## Al$_{2}$LaB$_{2}$ (P-3m1), constrained to the LaAl$_{2}$C$_{2}$ lattice
r2SCAN results
density of states N(E) averaged over approximately E$_{F}$ ± 0.2 eV: 0.383 states/eV per atom
orientationally averaged unscreened plasma frequency: 4.740 eV
unscreened plasma energy in the basal plane: 4.801 eV
ħω_p,c: 4.617 eV
orientation-averaged ρλ product: 13.11 10⁻¹⁶ Ω m²
(ρλ)_ab: 12.61 10⁻¹⁶ Ω m²

## fluorite-type cobalt disilicide (Fm-3m), shear strain of +2.25% between the [110] and [001] directions
r2SCAN+rVV10 results
density of states N(E) averaged over approximately E$_{F}$ ± 0.2 eV: 0.325 states/eV per atom
average v$_{F}$: 7.755 10⁵ m/s
total energy per atom referenced to zero strain: 2.081 meV atom⁻¹
shear stress σ$_{s}$: 2.407 GPa

## CuTi$_{2}$As$_{4}$ (P-4m2)
LDA results
density of states N(E) averaged over approximately E$_{F}$ ± 0.2 eV: 0.384 states/eV per atom

## A15 IrTi$_{3}$ (Pm-3n)
BEEF-vdW results
density of states N(E) averaged over approximately E$_{F}$ ± 0.2 eV: 1.426 states/eV per atom